First-principles data

According to r2SCAN + SOC, hexagonal CrSeS (#187) has a Se orbital moment for magnetization along [120] of 0.005 μB.
According to r2SCAN meta-GGA, the 197Au Mössbauer spectrum of CaPtAuAl5 (Imm2) has an Au Mössbauer ΔE_Q of 0.55 mm/s, an electric field gradient V_zz at Au of 4.82 ×10²¹ V/m² and an Au-site field-gradient asymmetry parameter of 0.70.
According to r2SCAN+rVV10, PtAuSe4 (C2/m) has an electric field gradient V_zz at Au of -11.7 ×10²¹ V/m², an Au-site field-gradient asymmetry parameter of 0.13, an Au quadrupolar coupling magnitude of 155 MHz and a highest nuclear quadrupole resonance frequency of gold of 77.9 MHz.
At the r2SCAN meta-GGA level, Mn4P6N12S (I-43m) (at 600 K) shows a phononic part of the thermal conductivity of 12 W m-1 K-1, a κ_L at 100 nm grain size of 5.4 W m-1 K-1 and a lattice contribution to the thermal diffusivity of 4.1 mm²/s.
According to r2SCAN meta-GGA, CoPt6Ga (P4/mmm) has a Ga quadrupolar coupling magnitude of 0.437 MHz and a highest nuclear quadrupole resonance frequency of gallium of 0.218 MHz.
At the r2SCAN+rVV10 and r2SCAN level, tetragonal Mg₂HgZnSe₄ (#121) shows a m* (hole polaron) of 1.1 m_e.
According to r2SCAN meta-GGA, rhombohedral Mn₂ZnC (#166) has a K_0 of 120 GPa.
At the r2SCAN meta-GGA level, Mg3Pt4In (I4/mmm) shows an electric field gradient V_zz at Pt of 16.9 ×10²¹ V/m² and a Pt-site field-gradient asymmetry parameter of 0.12.
At the r2SCAN meta-GGA level, monoclinic La₆ScZn₂ (#12) shows an electric field gradient V_zz at Sc of 0.90 ×10²¹ V/m², a Sc-site field-gradient asymmetry parameter of 0.18, a Sc quadrupolar coupling magnitude of 4.78 MHz, a highest nuclear quadrupole resonance frequency of scandium of 1.02 MHz, an electric field gradient V_zz at Zn of 2.21 ×10²¹ V/m² and a Zn-site field-gradient asymmetry parameter of 0.40.
At the r2SCAN + SOC level, FeRh6Ga (C2/m) shows a Fe orbital magnetic moment (spin quantization axis along b) of 0.056 μB and a m_orb(Fe) for M ∥ [−0.13 0 1] of 0.060 μB.
At the r2SCAN with HSE06 band edges level, Ge incorporated on the Al sublattice in α-AlF₃ (in the growth environment that most promotes this defect) shows a formation energy in the 0 charge state with the Fermi level at the valence band maximum of 1.91 eV.
At the r2SCAN meta-GGA level, triclinic K₂HgPu₃O₁₂ (#2) shows a ΔH_f of -2.19 eV per atom.
According to r2SCAN meta-GGA, a neutral vacancy on the Si sublattice in 4H-SiC (Si-rich growth, 2b site at fractional coordinates 1/3, 2/3, 0.25) has an energy of formation of 7.61 eV.
According to r2SCAN meta-GGA, monoclinic CrRu₆Ir₂ (#12) has an Ir quadrupolar coupling magnitude of 67.9 MHz and a highest nuclear quadrupole resonance frequency of iridium of 37.9 MHz.
At the r2SCAN meta-GGA level, Au-197 Mossbauer data on rhombohedral Sc₃Ni₈Au (#160) shows an Au Mössbauer ΔE_Q of 0.16 mm/s, an electric field gradient V_zz at Au of 1.46 ×10²¹ V/m² and an Au-site field-gradient asymmetry parameter of 0.00.
According to r2SCAN + SOC, orthorhombic VNi₂Pt₅ (#55) has a local orbital moment on Ni for spin quantisation along the c axis of -0.006 μB and a Ni orbital magnetic moment (spin quantization axis along b) of 0.000 μB.
At the r2SCAN with HSE06 band edges level, F on As's site in BaZnAsF (P4/nmm) (remark: further charges may be stable) shows a ZPL (e⁻ capture at q = +1) of 0.64 eV, a Franck–Condon relaxation energy on electron trapping by the +1 charge state of 0.69 eV, an average phonon energy ⟨ħω⟩ for electron trapping at a defect of charge +1 of 13 meV, a lower limit of the Huang-Rhys parameter for electron capture at q = +1 of 51.7 and a classical nonradiative multiphonon (NMP) barrier for electron capture in charge state +1 of 0.00 eV.
At the r2SCAN + SOC level, p-type transport in fibrous red phosphorus (P) shows a maximum power factor per unit relaxation time (PF/τ) at 600 K of 20 ×10¹⁰ W/(m K² s) and a maximum power factor per unit relaxation time (PF/τ) at 900 K of 25 ×10¹⁰ W/(m K² s).
According to r2SCAN meta-GGA, Sr2LaWN4 (Pmn21) has a cell volume per atom of 19.5 Å3/atom.
At the HSE06 + SOC level, the SiGe (56.25% Ge)/Si₀.₂₈₁₂₅Ge₀.₅₉₃₇₅Sn₀.₁₂₅ heterojunction on a (110) Si₀.₂₅Ge₀.₇₅ substrate (remark: the electron barrier from the first layer into the second missed its lab check) shows a barrier height for electrons going from Si₀.₄₃₇₅Ge₀.₅₆₂₅ to Si₀.₂₈₁₂₅Ge₀.₅₉₃₇₅Sn₀.₁₂₅ of -0.012 eV, a barrier height for holes going from Si₀.₄₃₇₅Ge₀.₅₆₂₅ to Si₀.₂₈₁₂₅Ge₀.₅₉₃₇₅Sn₀.₁₂₅ of -0.361 eV and a calculated band gap E_g of Si₀.₂₈₁₂₅Ge₀.₅₉₃₇₅Sn₀.₁₂₅ of 0.579 eV.
At the r2SCAN meta-GGA level, orthorhombic VIrP (#62) shows an Ir quadrupolar coupling magnitude of 112 MHz and a highest nuclear quadrupole resonance frequency of iridium of 57.7 MHz.
According to r2SCAN meta-GGA, K3CeCd2O6 (C2/m) has a ΔH_f of -1.87 eV per atom.
At the r2SCAN+rVV10 with HSE06 band edges level, Hf(0001) [P6₃/mmc] on a CaMg₂Bi₂(0001) [P-3m1] substrate (remark: this method failed a lab check: a barrier's change between two metals on one substrate) shows a hole Schottky barrier of 0.06 eV.
According to r2SCAN+U+rVV10, monoclinic K₂Co(CO₃)₂·4H₂O (#14) (300 K) has a 100 × τ_4ph⁻¹/τ_total⁻¹ for heat-carrying modes of 12 and a coherence contribution to lattice thermal conductivity in percent of 43.
According to r2SCAN+rVV10, Pnnm Pd2B(101) on C2/c Pd5B2(100) (remark: the work of separation missed its lab check) has a Φ(Pd₂B) − Φ(Pd₅B₂) of 0.11 eV.
At the HSE06 hybrid DFT level, Na3Tm2BiTe6 (C2/m) (remark: 4f levels left out) shows a calculated fundamental gap including spin–orbit effects of 1.83 eV and a calculated direct band gap with SOC of 1.84 eV.
According to r2SCAN + SOC, tetragonal MnPd₁₄Cu (#123) has a magneto-crystalline anisotropy energy density K_MCA of -0.38 MJ/m³ and a magnetocrystalline anisotropy energy of -0.56 meV per magnetic atom.
At the r2SCAN meta-GGA level, tetragonal BaPtGe₂Si (#107) shows an electric field gradient V_zz at Pt of -10.6 ×10²¹ V/m² and a Pt-site field-gradient asymmetry parameter of 0.00.
According to r2SCAN meta-GGA, monoclinic Sr₇Os₄O₁₉ (#12) has a 46 component of the elastic stiffness tensor in Voigt notation of 4.1 GPa.
At the HSE06 + SOC level, p-type transport in tetragonal SrCu₂O₄ (#88) (remark: The holes are so heavy that they may hop rather than move in bands, which the calculation assumes) shows a Seebeck coefficient at 300 K and a carrier concentration of 1e+18 cm⁻³ of 857 μV K⁻¹, a Seebeck coefficient at 300 K and a carrier concentration of 1e+19 cm⁻³ of 658 μV K⁻¹, a Seebeck coefficient at 300 K and a carrier concentration of 1e+20 cm⁻³ of 460 μV K⁻¹ and a Seebeck coefficient at 300 K and a carrier concentration of 1e+21 cm⁻³ of 262 μV K⁻¹.
At the r2SCAN meta-GGA level, orthorhombic Y₃Ir₂Si₃ (#63) shows an electric field gradient V_zz at Ir of 14.0 ×10²¹ V/m², an Ir-site field-gradient asymmetry parameter of 0.70, an Ir quadrupolar coupling magnitude of 276 MHz and a highest nuclear quadrupole resonance frequency of iridium of 149 MHz.
At the r2SCAN meta-GGA level, SrMgOsO6 (P312) shows an electric field gradient V_zz at Os of -0.76 ×10²¹ V/m², an Os-site field-gradient asymmetry parameter of 0.00, an Os quadrupolar coupling magnitude of 15.8 MHz and a highest nuclear quadrupole resonance frequency of osmium of 7.90 MHz.